Relaxed structures from a DFT study of C on O's site next to Ta on Hf's site in HfO2 (Pca21)

They can include metastable forms and reference structures, such as a clean host or a free molecule. Learned potentials proposed many of the starting structures, and made any amorphous part.

A periodic cell (CHf47O95Ta, charge +3), relaxed in HSE06:
144
Lattice="-5.245 -10.0681 5.0615 -5.245 5.0341 -10.1229 5.245 -5.0341 -10.1229" pbc="T T T"
Hf -0.099 -1.076 -17.863
O -1.362 -4.844 -16.456
O -1.39 0.133 -16.491
O -2.832 -2.713 -15.742
Hf -2.422 -6.212 -15.174
Ta -2.534 -0.777 -15.198
Hf 0.221 -4.002 -15.12
C -1.519 -2.522 -15.076
O -1.242 0.205 -13.967
O -3.849 -5.25 -13.909
O -1.219 -4.912 -13.862
O -3.832 -0.151 -13.87
O -1.914 -2.254 -13.686
O -4.545 -7.92 -13.366
O -1.917 -7.235 -13.372
O -4.51 -2.868 -13.373
O 0.694 -2.858 -13.369
Hf -2.774 -8.897 -12.648
Hf -0.166 -6.257 -12.605
Hf -5.421 -6.239 -12.64
Hf -2.823 -3.946 -12.619
Hf 2.453 -3.848 -12.633
Hf -0.118 -1.148 -12.648
Hf -2.811 1.258 -12.577
O -4.076 -10.28 -11.393
O -1.426 -9.89 -11.372
O -4.028 -5.237 -11.386
O 1.207 -5.217 -11.371
O -1.422 -4.871 -11.359
O 3.831 -4.831 -11.389
O -4.046 -0.172 -11.374
O -1.414 0.166 -11.431
O -0.755 -2.206 -10.956
O -5.964 -7.23 -10.853
O -3.344 -2.844 -10.902
O -3.314 -7.905 -10.842
O -0.701 -7.22 -10.806
O 1.902 -2.854 -10.835
O -5.968 -2.184 -10.838
O -3.342 2.191 -10.815
Hf -2.455 -11.262 -10.11
Hf -5.017 -8.851 -10.114
Hf 0.18 -8.906 -10.096
Hf -2.446 -6.214 -10.089
Hf 2.782 -6.202 -10.112
Hf -5.081 -3.864 -10.117
Hf 0.145 -3.856 -10.132
Hf -2.471 -1.167 -10.127
Hf -5.098 1.179 -10.115
O -3.839 -10.251 -8.856
O -3.835 -5.221 -8.858
O -6.465 -4.846 -8.868
O 4.025 -4.798 -8.889
O -3.85 -0.166 -8.857
O -6.474 0.199 -8.855
O -1.231 0.198 -8.887
O -1.207 -9.878 -8.841
O 1.401 -5.21 -8.844
O -1.216 -4.845 -8.85
O -1.915 -12.228 -8.299
O -4.524 -7.89 -8.319
O 0.775 -7.889 -8.261
O -7.159 -7.189 -8.303
O -1.893 -7.21 -8.29
O 3.381 -7.168 -8.252
O -4.52 -2.864 -8.328
O 0.703 -2.842 -8.324
O -7.15 -2.167 -8.315
O -1.905 -2.178 -8.35
O -4.568 2.187 -8.29
Hf -0.152 -11.219 -7.573
Hf -2.777 -8.891 -7.579
Hf 2.525 -8.916 -7.645
Hf -5.404 -6.186 -7.593
Hf -0.171 -6.217 -7.602
Hf -8.038 -3.853 -7.602
Hf -2.782 -3.86 -7.584
Hf 2.42 -3.805 -7.638
Hf -5.401 -1.192 -7.593
Hf -0.188 -1.14 -7.611
Hf -2.811 1.185 -7.59
O -4.039 -10.255 -6.334
O 1.242 -10.09 -6.307
O -1.417 -9.874 -6.31
O -9.264 -5.197 -6.332
O -4.015 -5.233 -6.325
O 1.218 -5.233 -6.309
O -1.387 -4.856 -6.316
O -6.635 -4.826 -6.333
O -3.983 -0.245 -6.331
O -1.413 0.204 -6.336
O -0.698 -12.199 -5.774
O -3.3 -7.902 -5.773
O -5.959 -7.212 -5.803
O -0.592 -7.213 -5.767
O -3.308 -2.883 -5.774
O -8.585 -2.81 -5.811
O -5.933 -2.166 -5.769
O -0.704 -2.157 -5.803
O -3.488 2.217 -5.798
O 1.941 -2.933 -5.747
Hf 0.177 -13.884 -5.095
Hf -2.471 -11.238 -5.064
Hf -5.072 -8.873 -5.052
Hf -7.666 -6.189 -5.071
Hf -5.055 -3.866 -5.054
Hf -2.441 -1.187 -5.061
Hf 0.103 -8.927 -4.978
Hf -2.435 -6.21 -5.045
Hf 0.109 -3.807 -5.029
O -3.847 -10.251 -3.803
O -1.223 -9.893 -3.788
O -9.087 -5.214 -3.825
O -3.82 -5.237 -3.793
O -6.457 -4.854 -3.795
O -1.198 -4.867 -3.776
O -3.838 -0.214 -3.77
O -1.231 0.191 -3.796
O -1.926 -12.224 -3.256
O -4.548 -7.898 -3.253
O -7.178 -7.2 -3.256
O -1.895 -7.238 -3.261
O -1.902 -2.191 -3.258
O -4.536 -2.884 -3.234
O 0.694 -2.841 -3.238
Hf -2.81 -8.899 -2.514
Hf -5.425 -6.215 -2.517
Hf -0.181 -6.234 -2.491
Hf -2.792 -3.867 -2.516
Hf -0.182 -1.149 -2.515
O -4.032 -10.28 -1.264
O -1.41 -9.894 -1.267
O -4.048 -5.226 -1.251
O -1.418 -4.856 -1.252
O -3.352 -7.899 -0.73
O -6.005 -7.233 -0.727
O -3.321 -2.865 -0.696
O -0.707 -2.144 -0.691
Hf -2.463 -11.241 0.007
Hf -5.085 -8.902 0.008
Hf -2.468 -6.227 0.002
O -3.845 -10.251 1.262
O -3.828 -5.231 1.279
O -4.544 -7.881 1.808

A periodic cell (CHf47O95Ta, charge -1), relaxed in HSE06:
144
Lattice="-5.245 -10.0681 5.0615 -5.245 5.0341 -10.1229 5.245 -5.0341 -10.1229" pbc="T T T"
Ta -0.096 -1.093 -17.64
O -1.458 0.129 -16.465
O -1.426 -4.879 -16.438
O -0.742 -2.229 -15.983
Hf -2.46 -6.236 -15.151
Hf 0.166 -3.864 -15.175
Hf -2.462 -1.193 -15.179
O -3.831 -5.204 -13.915
O -1.214 -4.844 -13.909
O -3.836 -0.19 -13.912
O -1.217 0.172 -13.924
O -4.509 -7.86 -13.445
O -1.905 -7.201 -13.358
O -4.536 -2.852 -13.371
O 0.69 -2.868 -13.359
O -1.906 -2.182 -13.386
Hf -2.79 1.172 -12.65
Hf -2.837 -8.962 -12.631
Hf -5.404 -6.23 -12.65
Hf -0.179 -6.22 -12.641
Hf -2.79 -3.858 -12.648
Hf 2.444 -3.858 -12.647
Hf -0.164 -1.168 -12.64
C -4.043 -10.344 -11.417
O -1.334 -9.839 -11.39
O -4.038 -5.207 -11.389
O 1.211 -5.217 -11.379
O -1.412 -4.837 -11.379
O 3.838 -4.84 -11.372
O -4.037 -0.178 -11.371
O -1.415 0.189 -11.384
O -3.337 -7.848 -10.857
O -5.97 -7.235 -10.883
O -0.686 -7.181 -10.805
O 1.91 -2.859 -10.836
O -3.328 -2.846 -10.841
O -5.95 -2.169 -10.844
O -0.712 -2.165 -10.828
O -3.331 2.171 -10.835
Hf -2.464 -11.214 -10.135
Hf -5.049 -8.935 -10.135
Hf 0.178 -8.895 -10.119
Hf -2.45 -6.209 -10.116
Hf 2.807 -6.226 -10.095
Hf -5.072 -3.855 -10.122
Hf 0.17 -3.861 -10.12
Hf -2.456 -1.161 -10.103
Hf -5.08 1.196 -10.099
O -1.215 -9.874 -8.855
O -3.832 -5.209 -8.857
O 1.423 -5.211 -8.852
O -6.451 -4.855 -8.866
O -1.204 0.186 -8.85
O -3.828 -10.259 -8.79
O 4.089 -4.86 -8.81
O -1.207 -4.834 -8.843
O -3.828 -0.128 -8.838
O -6.445 0.186 -8.846
O -1.919 -12.241 -8.266
O -4.522 -7.888 -8.297
O 0.693 -7.899 -8.297
O -7.161 -7.209 -8.315
O -1.923 -7.193 -8.298
O 3.298 -7.224 -8.337
O 0.701 -2.861 -8.306
O -4.532 -2.847 -8.318
O -7.156 -2.179 -8.322
O -1.926 -2.162 -8.3
O -4.558 2.258 -8.249
Hf -0.18 -11.244 -7.587
Hf -2.794 -8.886 -7.575
Hf 2.461 -8.885 -7.575
Hf -5.405 -6.217 -7.595
Hf -0.172 -6.213 -7.585
Hf -8.037 -3.867 -7.609
Hf -2.791 -3.857 -7.583
Hf 2.449 -3.859 -7.582
Hf -5.423 -1.177 -7.574
Hf -0.168 -1.174 -7.586
Hf -2.789 1.208 -7.547
O -9.27 -5.222 -6.372
O -4.039 -10.251 -6.296
O 1.197 -10.261 -6.317
O -1.412 -9.874 -6.317
O -4.031 -5.223 -6.325
O 1.193 -5.223 -6.317
O -6.65 -4.846 -6.339
O -1.416 -4.843 -6.315
O -4.042 -0.203 -6.32
O -1.406 0.179 -6.328
O -0.707 -12.232 -5.778
O -3.324 -7.897 -5.759
O 1.901 -7.903 -5.775
O -5.943 -7.212 -5.794
O -0.709 -7.205 -5.775
O -8.57 -2.868 -5.815
O -3.33 -2.865 -5.774
O 1.911 -2.87 -5.78
O -5.951 -2.186 -5.778
O -0.707 -2.172 -5.777
O -3.288 2.088 -5.69
Hf 0.179 -13.93 -5.082
Hf -2.451 -11.245 -5.057
Hf 0.166 -8.903 -5.055
Hf -7.689 -6.208 -5.077
Hf -2.45 -6.211 -5.051
Hf -5.08 -3.866 -5.051
Hf 0.163 -3.86 -5.055
Hf -2.461 -1.171 -5.055
Hf -5.075 -8.89 -5.042
O -9.103 -5.232 -3.885
O -3.829 -10.257 -3.784
O -1.21 -9.889 -3.786
O -3.834 -5.224 -3.794
O -6.465 -4.867 -3.808
O -1.212 -4.847 -3.786
O -3.844 -0.206 -3.785
O -1.217 0.189 -3.795
O -1.917 -12.252 -3.259
O -7.151 -7.217 -3.271
O 0.709 -2.862 -3.25
O -1.916 -2.176 -3.256
O -4.531 -7.895 -3.242
O -1.912 -7.203 -3.241
O -4.538 -2.876 -3.241
Hf -2.787 -8.895 -2.522
Hf -5.412 -6.2 -2.524
Hf -0.164 -6.206 -2.519
Hf -2.789 -3.86 -2.524
Hf -0.172 -1.173 -2.538
O -4.03 -10.256 -1.268
O -1.407 -9.881 -1.261
O -4.001 -5.235 -1.263
O -1.395 -4.831 -1.251
O -3.323 -7.899 -0.713
O -5.957 -7.212 -0.745
O -3.325 -2.858 -0.727
O -0.699 -2.169 -0.733
Hf -2.44 -11.253 -0.006
Hf -5.078 -8.888 -0.002
Hf -2.448 -6.204 0.007
O -3.836 -10.259 1.243
O -3.826 -5.214 1.268
O -4.539 -7.893 1.797

A periodic cell (CHf47O95Ta, charge -3), relaxed in HSE06:
144
Lattice="-5.245 -10.0681 5.0615 -5.245 5.0341 -10.1229 5.245 -5.0341 -10.1229" pbc="T T T"
Hf -0.165 -1.097 -17.643
O -1.64 -0.009 -16.603
O -1.426 -4.873 -16.45
O -0.734 -2.229 -15.9
Hf -2.467 -6.233 -15.168
Hf 0.172 -3.852 -15.161
Hf -2.461 -1.171 -15.179
O -1.17 0.233 -14.006
O -3.79 -5.205 -13.897
O -1.208 -4.835 -13.907
O -3.832 -0.174 -13.915
O -4.516 -7.86 -13.599
O -1.863 -7.223 -13.433
O -4.519 -2.831 -13.383
O 0.674 -2.889 -13.33
O -1.918 -2.144 -13.347
Hf -2.854 -8.943 -12.687
Hf -0.182 -1.134 -12.67
Hf -2.76 1.17 -12.681
Hf -0.206 -6.21 -12.64
Hf -2.792 -3.848 -12.612
Hf 2.433 -3.835 -12.647
Hf -5.301 -6.342 -12.523
O -1.307 -9.817 -11.434
O 1.191 -5.229 -11.375
O -4.107 -5.049 -11.396
O -1.437 -4.884 -11.37
O 3.825 -4.87 -11.434
O -4.023 -0.172 -11.384
O -1.394 0.204 -11.41
C -4.017 -10.14 -11.315
O -3.578 -7.473 -11.305
O -5.951 -2.167 -10.861
O -0.746 -7.233 -10.792
O 1.927 -2.883 -10.8
O -3.329 -2.811 -10.805
O -0.714 -2.171 -10.827
O -3.313 2.158 -10.836
O -5.942 -7.286 -10.729
Hf -2.472 -11.152 -10.152
Hf 0.187 -8.924 -10.132
Hf 2.799 -6.21 -10.118
Hf 0.145 -3.864 -10.124
Hf -5.1 -3.836 -10.102
Hf -2.442 -1.147 -10.112
Hf -5.068 1.203 -10.102
Ta -4.674 -8.796 -10.037
Hf -2.464 -6.336 -10.025
O -1.189 -9.897 -8.864
O 1.395 -5.238 -8.853
O -6.476 -4.837 -8.853
O 4.029 -4.83 -8.915
O -6.443 0.17 -8.86
O -1.197 0.198 -8.87
O -3.873 -5.262 -8.847
O -1.228 -4.827 -8.84
O -3.829 -0.176 -8.844
O -3.864 -10.349 -8.736
O 3.319 -7.257 -8.39
O -1.922 -12.247 -8.288
O 0.68 -7.903 -8.307
O -4.539 -2.869 -8.29
O 0.675 -2.858 -8.32
O -7.145 -2.184 -8.34
O -1.937 -2.157 -8.29
O -4.545 2.187 -8.297
O -7.21 -7.151 -8.246
O -1.927 -7.116 -8.162
O -4.643 -7.954 -8.042
Hf -0.188 -11.25 -7.587
Hf -2.813 -8.88 -7.642
Hf 2.452 -8.879 -7.581
Hf -0.161 -6.203 -7.56
Hf -8.043 -3.867 -7.633
Hf -2.798 -3.871 -7.592
Hf 2.432 -3.862 -7.606
Hf -5.418 -1.17 -7.583
Hf -0.174 -1.163 -7.6
Hf -2.814 1.216 -7.565
Hf -5.439 -6.191 -7.547
O -9.269 -5.241 -6.385
O -4.018 -10.278 -6.276
O 1.199 -10.267 -6.314
O -1.397 -9.878 -6.323
O -4.042 -5.21 -6.31
O 1.119 -5.186 -6.3
O -6.665 -4.833 -6.332
O -1.442 -4.829 -6.302
O -4.041 -0.191 -6.319
O -1.416 0.192 -6.345
O -8.568 -2.858 -5.869
O -0.731 -12.263 -5.822
O 1.9 -7.888 -5.807
O -3.329 -2.857 -5.775
O 1.899 -2.862 -5.786
O -5.943 -2.177 -5.797
O -0.711 -2.153 -5.785
O -3.299 -7.906 -5.711
O -5.938 -7.174 -5.711
O -0.684 -7.195 -5.725
O -3.308 2.139 -5.727
Hf 0.164 -13.951 -5.132
Hf -5.035 -8.883 -5.062
Hf -7.7 -6.213 -5.072
Hf 0.144 -3.842 -5.054
Hf -2.465 -1.158 -5.071
Hf -2.423 -11.237 -5.038
Hf 0.167 -8.918 -5.033
Hf -2.441 -6.226 -5.045
Hf -5.082 -3.847 -5.044
O -9.099 -5.225 -3.875
O -3.816 -10.263 -3.777
O -1.174 -9.91 -3.763
O -3.827 -5.219 -3.791
O -6.457 -4.872 -3.826
O -1.208 -4.847 -3.78
O -3.839 -0.211 -3.78
O -1.222 0.191 -3.825
O 0.712 -2.861 -3.255
O -1.911 -2.187 -3.282
O -1.887 -12.245 -3.194
O -4.524 -7.911 -3.224
O -7.166 -7.198 -3.243
O -1.909 -7.205 -3.22
O -4.535 -2.87 -3.233
Hf -0.178 -1.174 -2.567
Hf -2.759 -8.925 -2.516
Hf -5.412 -6.207 -2.541
Hf -0.151 -6.199 -2.529
Hf -2.786 -3.861 -2.528
O -4.048 -10.251 -1.275
O -3.986 -5.255 -1.267
O -1.394 -4.831 -1.257
O -1.432 -9.937 -1.237
O -0.703 -2.175 -0.759
O -3.307 -7.913 -0.704
O -5.953 -7.189 -0.748
O -3.342 -2.86 -0.74
Hf -2.448 -11.28 0.014
Hf -5.087 -8.878 -0.025
Hf -2.442 -6.204 -0.005
O -3.857 -10.26 1.229
O -3.818 -5.218 1.266
O -4.543 -7.895 1.779

A periodic cell (CHf47O95Ta, charge +3), relaxed in DD-r2SCAN (21.2% exact exchange):
144
Lattice="-5.2256 -10.0338 5.043 -5.2256 5.0169 -10.086 5.2256 -5.0169 -10.086" pbc="T T T"
Hf -0.101 -1.074 -17.796
O -1.352 -4.822 -16.397
O -1.379 0.135 -16.428
O -2.841 -2.713 -15.673
Hf -2.415 -6.19 -15.119
Hf 0.219 -3.992 -15.067
Ta -2.529 -0.774 -15.144
C -1.517 -2.512 -15.019
O -3.837 -5.235 -13.859
O -1.248 0.211 -13.914
O -1.219 -4.892 -13.812
O -3.828 -0.158 -13.822
O -1.906 -2.242 -13.625
O -4.534 -7.899 -13.306
O -1.916 -7.204 -13.31
O -4.495 -2.863 -13.312
O 0.685 -2.856 -13.309
Hf -2.764 -8.869 -12.603
Hf -5.399 -6.213 -12.595
Hf -0.164 -6.234 -12.559
Hf -2.808 -3.933 -12.573
Hf 2.446 -3.837 -12.588
Hf -0.118 -1.143 -12.602
Hf -2.8 1.251 -12.532
O -4.055 -10.251 -11.353
O -1.401 0.171 -11.388
O -1.412 -9.85 -11.332
O -4.005 -5.225 -11.345
O 1.211 -5.204 -11.331
O -1.408 -4.85 -11.319
O 3.825 -4.808 -11.347
O -4.023 -0.177 -11.334
O -0.747 -2.192 -10.904
O -3.296 -7.887 -10.79
O -5.936 -7.198 -10.803
O -0.692 -7.188 -10.753
O 1.903 -2.85 -10.783
O -3.324 -2.842 -10.85
O -5.938 -2.168 -10.787
O -3.322 2.174 -10.764
Hf -2.446 -11.221 -10.074
Hf 0.178 -8.878 -10.061
Hf -5.001 -8.824 -10.078
Hf -2.438 -6.192 -10.054
Hf 2.77 -6.178 -10.076
Hf -5.062 -3.853 -10.081
Hf 0.145 -3.845 -10.094
Hf -2.462 -1.161 -10.088
Hf -5.079 1.173 -10.079
O 4.002 -4.776 -8.855
O -1.233 0.204 -8.854
O -3.834 -10.222 -8.826
O -1.21 -9.839 -8.81
O -3.828 -5.208 -8.826
O 1.389 -5.197 -8.813
O -6.448 -4.825 -8.837
O -1.219 -4.823 -8.819
O -3.843 -0.171 -8.825
O -6.456 0.202 -8.825
O -1.914 -12.179 -8.257
O -4.515 -7.872 -8.278
O -7.139 -7.156 -8.261
O -4.51 -2.861 -8.286
O 0.695 -2.839 -8.282
O -7.13 -2.153 -8.272
O -1.904 -2.163 -8.306
O 0.763 -7.87 -8.219
O -1.895 -7.178 -8.248
O 3.359 -7.137 -8.208
O -4.558 2.172 -8.248
Hf -2.766 -8.863 -7.552
Hf 2.513 -8.886 -7.615
Hf -5.383 -6.164 -7.565
Hf -0.171 -6.193 -7.575
Hf -8.007 -3.843 -7.575
Hf -2.771 -3.849 -7.557
Hf 2.413 -3.794 -7.611
Hf -5.381 -1.186 -7.567
Hf -0.185 -1.134 -7.583
Hf -2.799 1.179 -7.563
Hf -0.151 -11.18 -7.545
O -4.015 -10.226 -6.312
O 1.246 -10.067 -6.283
O -1.402 -9.833 -6.289
O -9.222 -5.187 -6.31
O -3.993 -5.221 -6.303
O 1.217 -5.216 -6.293
O -6.603 -4.804 -6.311
O -1.376 -4.833 -6.294
O -3.962 -0.248 -6.309
O -1.401 0.21 -6.313
O -5.93 -7.18 -5.77
O -8.546 -2.811 -5.778
O -0.693 -2.14 -5.769
O -3.468 2.203 -5.765
O -0.688 -12.15 -5.74
O -3.283 -7.883 -5.741
O -0.586 -7.178 -5.733
O -3.289 -2.88 -5.74
O 1.942 -2.932 -5.712
O -5.904 -2.151 -5.737
Hf 0.176 -13.84 -5.076
Hf -7.639 -6.166 -5.053
Hf -2.459 -11.196 -5.046
Hf 0.111 -8.893 -4.964
Hf -5.054 -8.845 -5.035
Hf -2.428 -6.188 -5.028
Hf -5.037 -3.854 -5.036
Hf 0.107 -3.796 -5.012
Hf -2.432 -1.181 -5.041
O -3.838 -10.221 -3.791
O -1.22 -9.85 -3.778
O -9.059 -5.2 -3.813
O -3.814 -5.226 -3.78
O -6.44 -4.831 -3.783
O -1.203 -4.843 -3.764
O -3.83 -0.22 -3.757
O -1.233 0.196 -3.782
O -1.925 -12.172 -3.231
O -4.537 -7.878 -3.229
O -7.158 -7.167 -3.233
O -1.894 -7.205 -3.237
O -4.525 -2.882 -3.21
O 0.684 -2.84 -3.212
O -1.901 -2.176 -3.233
Hf -2.797 -8.87 -2.506
Hf -5.403 -6.191 -2.509
Hf -0.18 -6.21 -2.483
Hf -2.781 -3.856 -2.508
Hf -0.18 -1.143 -2.505
O -4.009 -10.251 -1.261
O -1.396 -9.854 -1.264
O -4.024 -5.214 -1.247
O -1.405 -4.833 -1.248
O -3.332 -7.88 -0.715
O -5.975 -7.201 -0.713
O -3.302 -2.863 -0.681
O -0.697 -2.128 -0.674
Hf -2.454 -11.202 0.006
Hf -5.066 -8.873 0.008
Hf -2.459 -6.203 0.003
O -3.838 -10.223 1.256
O -3.821 -5.217 1.274
O -4.533 -7.862 1.814

A periodic cell (CHf47O95Ta, charge -1), relaxed in DD-r2SCAN (21.2% exact exchange):
144
Lattice="-5.2256 -10.0338 5.043 -5.2256 5.0169 -10.086 5.2256 -5.0169 -10.086" pbc="T T T"
Ta -0.094 -1.086 -17.581
O -1.414 -4.857 -16.381
O -1.448 0.134 -16.407
O -0.737 -2.217 -15.915
Hf -2.453 -6.212 -15.099
Hf 0.164 -3.853 -15.122
Hf -2.454 -1.188 -15.127
O -3.825 -5.191 -13.867
O -1.218 -4.822 -13.861
O -3.83 -0.195 -13.864
O -1.22 0.175 -13.875
O -4.498 -7.839 -13.39
O -1.905 -7.169 -13.3
O -4.527 -2.85 -13.312
O 0.681 -2.865 -13.302
O -1.906 -2.167 -13.326
Hf -2.826 -8.931 -12.589
Hf -5.384 -6.206 -12.607
Hf -0.178 -6.197 -12.597
Hf -2.779 -3.847 -12.604
Hf 2.435 -3.847 -12.605
Hf -0.164 -1.163 -12.595
Hf -2.78 1.165 -12.607
C -4.027 -10.312 -11.378
O -1.325 -9.801 -11.351
O -4.016 -5.195 -11.349
O 1.215 -5.206 -11.34
O -1.4 -4.815 -11.341
O 3.83 -4.819 -11.335
O -4.014 -0.184 -11.333
O -1.403 0.194 -11.345
O -3.319 -7.828 -10.807
O -5.942 -7.204 -10.836
O -0.678 -7.15 -10.756
O 1.909 -2.857 -10.787
O -3.311 -2.845 -10.791
O -5.923 -2.154 -10.795
O -0.704 -2.151 -10.778
O -3.314 2.156 -10.787
Hf -2.456 -11.177 -10.097
Hf -5.033 -8.906 -10.099
Hf 0.176 -8.866 -10.084
Hf -2.443 -6.186 -10.082
Hf 2.795 -6.202 -10.06
Hf -5.055 -3.844 -10.088
Hf 0.168 -3.85 -10.085
Hf -2.449 -1.155 -10.068
Hf -5.062 1.19 -10.065
O -3.82 -10.23 -8.76
O -1.218 -9.836 -8.825
O -3.827 -5.198 -8.827
O 1.409 -5.199 -8.822
O -6.436 -4.834 -8.837
O -1.211 -4.812 -8.814
O 4.064 -4.835 -8.783
O -3.823 -0.136 -8.808
O -6.429 0.192 -8.816
O -1.21 0.192 -8.82
O -4.512 -7.869 -8.256
O 0.684 -7.88 -8.257
O -7.14 -7.178 -8.276
O -1.923 -7.162 -8.259
O 3.28 -7.189 -8.294
O 0.692 -2.859 -8.265
O -4.523 -2.846 -8.278
O -7.135 -2.164 -8.282
O -1.926 -2.148 -8.259
O -1.918 -12.192 -8.225
O -4.546 2.241 -8.212
Hf -0.178 -11.203 -7.561
Hf -5.385 -6.194 -7.569
Hf -0.172 -6.19 -7.56
Hf -8.007 -3.856 -7.584
Hf -2.781 -3.847 -7.558
Hf 2.44 -3.848 -7.557
Hf -5.402 -1.17 -7.55
Hf -0.168 -1.168 -7.561
Hf -2.783 -8.859 -7.549
Hf 2.453 -8.856 -7.549
Hf -2.779 1.2 -7.523
O -9.228 -5.21 -6.351
O -4.017 -10.222 -6.275
O 1.201 -10.232 -6.296
O -1.4 -9.835 -6.297
O -4.01 -5.212 -6.305
O 1.195 -5.212 -6.297
O -6.618 -4.824 -6.319
O -1.404 -4.821 -6.296
O -4.02 -0.207 -6.3
O -1.394 0.184 -6.308
O -5.916 -7.18 -5.763
O -8.533 -2.865 -5.785
O -0.699 -12.183 -5.748
O -3.307 -7.877 -5.727
O 1.898 -7.884 -5.744
O -0.702 -7.174 -5.744
O -3.313 -2.863 -5.743
O 1.909 -2.867 -5.75
O -5.924 -2.171 -5.747
O -0.699 -2.158 -5.745
O -3.27 2.074 -5.66
Hf 0.176 -13.884 -5.068
Hf -7.663 -6.185 -5.062
Hf -2.444 -11.205 -5.041
Hf -5.058 -8.862 -5.026
Hf 0.163 -8.875 -5.039
Hf -2.442 -6.187 -5.036
Hf -5.063 -3.854 -5.035
Hf 0.162 -3.849 -5.039
Hf -2.453 -1.166 -5.039
O -9.08 -5.223 -3.873
O -3.824 -10.228 -3.773
O -1.214 -9.849 -3.776
O -3.829 -5.212 -3.783
O -6.451 -4.844 -3.797
O -1.216 -4.825 -3.775
O -3.838 -0.212 -3.774
O -1.22 0.193 -3.784
O -7.131 -7.186 -3.251
O -1.917 -12.203 -3.238
O -4.522 -7.875 -3.22
O -1.913 -7.171 -3.219
O -4.529 -2.873 -3.219
O 0.699 -2.86 -3.229
O -1.916 -2.162 -3.235
Hf -2.777 -8.867 -2.515
Hf -5.394 -6.176 -2.517
Hf -0.164 -6.182 -2.512
Hf -2.779 -3.849 -2.516
Hf -0.171 -1.168 -2.531
O -4.008 -10.227 -1.266
O -1.395 -9.841 -1.26
O -3.981 -5.222 -1.261
O -1.383 -4.809 -1.249
O -3.305 -7.879 -0.7
O -5.929 -7.18 -0.732
O -3.306 -2.856 -0.714
O -0.691 -2.154 -0.721
Hf -2.433 -11.213 -0.009
Hf -5.06 -8.86 -0.004
Hf -2.44 -6.181 0.005
O -3.83 -10.23 1.236
O -3.82 -5.202 1.261
O -4.529 -7.874 1.8
